Relaxed structures from a DFT study of these cases:
- solid Co(tmeda)(C3H9SSi)2 (C3H9SSi has SMILES C[Si](C)(C)[S-]); molecular crystal
- gaseous Co(tmeda)(C3H9SSi)2 (C3H9SSi has SMILES C[Si](C)(C)[S-])

They can include metastable forms, forms that only their symmetry keeps from distorting, and reference structures, such as a clean host or a free molecule. Many lattices were held, and may come from another functional.

The crystal (CoSi2C12H34N2S2, net moment 18 μB), relaxed in rev-vdW-DF2 with the lattice free:
{"group": "C2/c", "cell": {"a": 24.823, "b": 14.129, "c": 18.327, "beta": 105.65}, "sites": [["C", "8f", 0.0011, 0.3342, 0.124], ["C", "8f", 0.0252, 0.1867, 0.5029], ["C", "8f", 0.0314, 0.1576, 0.7549], ["C", "8f", 0.0582, 0.394, 0.9166], ["C", "8f", 0.0623, 0.0814, 0.8777], ["C", "8f", 0.0744, 0.4312, 0.7574], ["C", "8f", 0.0964, 0.1958, 0.3889], ["C", "8f", 0.1138, 0.056, 0.7852], ["C", "8f", 0.1267, 0.4206, 0.5766], ["C", "8f", 0.1439, 0.4591, 0.3867], ["C", "8f", 0.146, 0.093, 0.0824], ["C", "8f", 0.1471, 0.2003, 0.0787], ["C", "8f", 0.1575, 0.2473, 0.6787], ["C", "8f", 0.176, 0.2515, 0.2108], ["C", "8f", 0.2012, 0.0497, 0.5965], ["C", "8f", 0.208, 0.0625, 0.0009], ["C", "8f", 0.2117, 0.3315, 0.1176], ["C", "8f", 0.2363, 0.3185, 0.586], ["Co", "4e", 0, 0.0378, 0.25], ["Co", "8f", 0.2421, 0.3648, 0.843], ["H", "8f", 0.0001, 0.352, 0.1822], ["H", "8f", 0.0172, 0.1937, 0.9896], ["H", "8f", 0.0209, 0.0913, 0.8873], ["H", "8f", 0.0245, 0.4474, 0.9056], ["H", "8f", 0.0255, 0.3854, 0.4152], ["H", "8f", 0.0384, 0.3244, 0.9], ["H", "8f", 0.0404, 0.1146, 0.5209], ["H", "8f", 0.0406, 0.1581, 0.6993], ["H", "8f", 0.0444, 0.3442, 0.1206], ["H", "8f", 0.0451, 0.4915, 0.7476], ["H", "8f", 0.0507, 0.3678, 0.7322], ["H", "8f", 0.0509, 0.2217, 0.7856], ["H", "8f", 0.0523, 0.2382, 0.5411], ["H", "8f", 0.078, 0.3921, 0.9781], ["H", "8f", 0.08, 0.0161, 0.9069], ["H", "8f", 0.0897, 0.1424, 0.901], ["H", "8f", 0.0939, 0.4396, 0.6043], ["H", "8f", 0.0962, 0.2054, 0.3291], ["H", "8f", 0.1064, 0.446, 0.7275], ["H", "8f", 0.1067, 0.2289, 0.0833], ["H", "8f", 0.1073, 0.3759, 0.527], ["H", "8f", 0.1104, 0.0494, 0.7244], ["H", "8f", 0.1105, 0.0645, 0.0372], ["H", "8f", 0.111, 0.4047, 0.3784], ["H", "8f", 0.1141, 0.1253, 0.4071], ["H", "8f", 0.1248, 0.2488, 0.4235], ["H", "8f", 0.1302, 0.2682, 0.7142], ["H", "8f", 0.1315, 0.0101, 0.3134], ["H", "8f", 0.1332, 0.204, 0.631], ["H", "8f", 0.1392, 0.0704, 0.1368], ["H", "8f", 0.1409, 0.4861, 0.555], ["H", "8f", 0.1413, 0.3033, 0.2013], ["H", "8f", 0.1417, 0.1161, 0.809], ["H", "8f", 0.153, 0.2247, 0.0242], ["H", "8f", 0.1622, 0.1838, 0.2289], ["H", "8f", 0.1661, 0.0873, 0.5567], ["H", "8f", 0.1695, 0.4432, 0.3475], ["H", "8f", 0.1703, 0.4535, 0.4454], ["H", "8f", 0.177, 0.0195, 0.9593], ["H", "8f", 0.1773, 0.3835, 0.1094], ["H", "8f", 0.1909, 0.2026, 0.7141], ["H", "8f", 0.1977, 0.058, 0.6546], ["H", "8f", 0.2038, 0.1368, 0.9828], ["H", "8f", 0.2115, 0.2783, 0.2558], ["H", "8f", 0.2142, 0.2765, 0.5361], ["H", "8f", 0.2235, 0.3231, 0.0644], ["H", "8f", 0.2285, 0.2242, 0.3805], ["H", "8f", 0.2407, 0.0811, 0.5924], ["H", "8f", 0.2456, 0.1189, 0.4347], ["H", "8f", 0.2475, 0.3585, 0.1622], ["H", "8f", 0.2496, 0.4616, 0.9979], ["N", "8f", 0.0574, 0.071, 0.7959], ["N", "8f", 0.194, 0.2389, 0.1406], ["N", "8f", 0.2, 0.0518, 0.0775], ["S", "8f", 0.0354, 0.1129, 0.168], ["S", "8f", 0.1712, 0.3088, 0.8838], ["S", "8f", 0.2281, 0.4455, 0.7351], ["Si", "8f", 0.0235, 0.2089, 0.4007], ["Si", "8f", 0.1107, 0.421, 0.8615], ["Si", "8f", 0.1867, 0.3555, 0.6429]]}

A free molecule (12 C, 1 Co, 34 H, 2 N, 2 S and 2 Si atoms, net moment 3 μB), relaxed in rev-vdW-DF2:
53
pbc="F F F"
H -0.807 -3.247 2.801
H 0.562 -2.141 2.424
H -0.039 -3.245 1.167
H -2.157 -1.302 3.48
H -2.283 0.115 2.366
H -0.728 -0.271 3.118
H -3.169 -2.024 -2.508
H -1.706 -2.663 -1.665
H -1.526 -1.377 -2.864
H -3.899 0.29 -2.068
H -2.229 0.84 -2.435
H -2.97 1.28 -0.876
H -2.153 -3.066 0.374
H -3.163 -2.567 1.751
H -4.132 -1.675 -0.348
H -3.526 -0.324 0.643
H 3.571 1.604 -2.518
H 3.835 0.702 -0.999
H 2.387 1.73 -1.186
H 3.736 -0.982 -4.2
H 2.685 -2.376 -3.828
H 4.02 -1.954 -2.731
H 1.281 0.898 -4.377
H 0.106 0.977 -3.042
H 0.203 -0.486 -4.075
H 2.957 1.189 2.948
H 2.568 0.385 1.395
H 1.597 0.047 2.842
H 2.729 4.076 2.056
H 1.414 4.573 0.957
H 2.666 3.443 0.39
H 0.814 3.151 4.2
H -0.541 2.052 3.838
H -0.552 3.71 3.2
S 1.23 -1.554 -0.825
S -0.42 1.777 0.343
C -0.339 -2.618 2.017
C -1.64 -0.711 2.697
C -2.182 -1.764 -2.076
C -2.899 0.492 -1.637
C -2.482 -2.194 0.959
C -3.214 -1.206 0.063
C 3.068 1.043 -1.712
C 3.239 -1.534 -3.385
C 0.791 0.306 -3.585
C 2.135 0.841 2.299
C 2.052 3.727 1.258
C 0.096 2.847 3.42
N -1.274 -1.573 1.555
N -2.333 -0.729 -1.03
Si 2.088 -0.403 -2.411
Si 1.003 2.283 1.862
Co -0.469 -0.39 -0.041

A free molecule (12 C, 1 Co, 34 H, 2 N, 2 S and 2 Si atoms, net moment 3 μB), relaxed in rev-vdW-DF2:
53
pbc="F F F"
H -0.835 -3.245 2.794
H 0.505 -2.084 2.486
H 0.036 -3.232 1.213
H -2.313 -1.354 3.35
H -2.429 0.039 2.207
H -0.911 -0.265 3.064
H -2.891 -2.223 -2.674
H -1.46 -2.775 -1.724
H -1.26 -1.506 -2.937
H -3.753 0.064 -2.336
H -2.088 0.684 -2.605
H -2.951 1.119 -1.108
H -2.029 -3.162 0.285
H -3.149 -2.685 1.582
H -4.014 -1.871 -0.592
H -3.531 -0.478 0.409
H 2.457 1.797 -1.008
H 3.708 1.704 -2.281
H 3.914 0.797 -0.755
H 2.968 -2.282 -3.66
H 4.239 -1.843 -2.496
H 4.007 -0.864 -3.969
H 1.518 0.962 -4.251
H 0.282 1.005 -2.969
H 0.457 -0.447 -4.008
H 1.395 0.17 2.947
H 2.682 1.383 3.13
H 2.451 0.536 1.568
H 1.118 4.65 0.969
H 2.463 3.579 0.513
H 2.374 4.239 2.168
H 0.355 3.25 4.186
H -0.909 2.073 3.749
H -0.962 3.718 3.078
S 1.359 -1.512 -0.717
S -0.52 1.756 0.276
C -0.346 -2.607 2.031
C -1.773 -0.751 2.592
C -1.948 -1.908 -2.184
C -2.793 0.321 -1.846
C -2.433 -2.296 0.83
C -3.145 -1.356 -0.132
C 3.177 1.127 -1.504
C 3.482 -1.433 -3.183
C 1.005 0.354 -3.486
C 1.93 0.982 2.429
C 1.775 3.844 1.33
C -0.287 2.895 3.362
N -1.294 -1.612 1.491
N -2.215 -0.861 -1.175
Si 2.263 -0.334 -2.257
Si 0.76 2.357 1.885
Co -0.44 -0.418 -0.069
